First-principles data

1. AlV2 (space group #63): DFT-HSE06 (remark: doubtful: it includes the strain energy of another functional's geometry) formation energy from the elements -0.24 eV atom⁻¹
2. GaCuTeS (space group #9), +2% biaxial (001) strain at constant perpendicular cell length: DFT-r2SCAN calculated Eg^dir 0.729 eV
3. Rh6CrY (space group #123), in the YCrPt6 lattice: N12 density of states within about 0.2 eV of the Fermi energy 1.026 states/eV per atom, largest on-site spin moment 0.000 Bohr magnetons
4. Mn2NiPd (space group P4/nmm): DFT-PBEsol (remark: not the ground state; doubtful) magnetocrystalline anisotropy per atom (positive favours an easy axis over an easy plane) 0.016 meV/atom
5. wurtzite CdS (space group #186): PET-OMat-S (machine-learned potential) elastic stiffness coefficient c44 15.57 GPa, Poisson's ratio (Voigt–Reuss–Hill average) 0.352, speed of sound (longitudinal, polycrystalline) 4.080 km s⁻¹, transverse elastic wave velocity in the polycrystal 1.951 km s⁻¹, θD from elastic constants 220.0 K; vs experiment: C44 = 14.7 GPa (hexagonal, single crystal, 293 K, ultrasonic), Poisson's ratio = 0.38 (hexagonal, 293 K, polycrystal average from single-crystal data), longitudinal speed of sound = 4.5 km/s (single crystal, 300 K, piezoelectrically active mode), transverse speed of sound = 1.79 km/s, Debye temperature = 215 K (wurtzite, calorimetric, low-temperature limit)
6. TiWSr2O6 (space group #12): SevenNet-l3i5 (machine-learned potential) incompressibility 150 GPa
7. GeI3 (space group #148), in the GeBr3 lattice: HSE06+D3 mean NN distance 2.483 Å, average distance from the I site to the atoms in its nearest-neighbour shell 2.498 Å
8. AgSrAs (space group #194): DFT-HSE06 calculated Eg^dir 0.329 eV, Voigt–Reuss–Hill shear modulus 34.14 GPa, modulus of elasticity (Hill average) 84.22 GPa, structural energy difference relative to the P-6m2 form -53.71 meV/atom, Poisson's ratio (Voigt–Reuss–Hill average) 0.233, speed of sound (longitudinal, polycrystalline) 4.054 km s⁻¹
9. ZrSnSSe3, sheet: DFT-HSE06 calculated band gap 0.57 eV
10. ordered Mo0.5W0.5ZrS4 (space group #156): r2SCAN+D3(BJ) density of states within about 0.4 eV of the Fermi energy 0.226 states/eV per atom
11. Al5Cu3Ru (space group #119), uniaxially strained by +2.4% along [100]: r2SCAN+rVV10 density of states within about 0.2 eV of the Fermi energy 0.462 states/eV per atom
12. chalcopyrite GaAgS2 (space group #122), (100) biaxial strain, ε = +1.2%: DFT-PBEsol reciprocal of the direction-averaged inverse hole effective mass 0.353 m₀, median ħω of optical transitions 5.113 eV, strain energy Es 1.133 meV/atom, mean biaxial stress (tension positive) 0.776 GPa
13. ordered Ba0.8Ca0.2O (space group #87), in the Sr4CaO5 lattice: DFT-HSE06 calculated band gap 3.30 eV
14. AuNa2K3O2Te (space group #115), (001) biaxial strain, ε = -1%: DFT-r2SCAN mean atomic volume 26.4 A^3/atom
15. Cu7MgS5Se3 (space group #156): SevenNet-0 (machine-learned potential) formation energy from the elements -0.27 eV atom⁻¹
16. AgCrTi2 (space group #123): MACE-MPA-0 (machine-learned potential) (remark: doubtful: it relaxed to a cell whose proportions differ from the given one's by over 8%) formation energy from the elements -0.02 eV atom⁻¹
17. TiRu3Al5 (space group Imm2), at 5 GPa: DFT-PBEsol mean atomic volume 16.1 A^3/atom
18. hexachlorobenzene (C6Cl6), (100) biaxial strain, ε = +0.5%: HSE06+D3 (remark: doubtful) reciprocal of the direction-averaged inverse hole effective mass 3.592 m₀
19. Al2AsSb (space group Aem2): BEEF-vdW me* 0.30 m₀
20. VZr2S4Se2 (space group #156), under an applied pressure of 4 GPa: optPBE-vdW magnetic moment per atom 0.09 μB per atom
21. Fe3Ta2Zr (space group #123), collinear AFM, moments changing sign from one (110) plane to the next: DFT (LDA) calculated band gap 0.00 eV
22. TiS2O6 (space group #164): DD-RSH-CAM calculated band gap 4.47 eV
23. TiNiAl3 (space group P3m1): PBEsol+DMFT max. long-lived d moment (PM state) 0.303 Bohr magnetons, max. d-shell μ_inst 1.698 Bohr magnetons, mass enhancement factor 1.219
24. SiP2O6F2 (space group #147): MACE-MPA-0+D3(BJ) (machine-learned potential) mean atomic volume 12.5 A^3/atom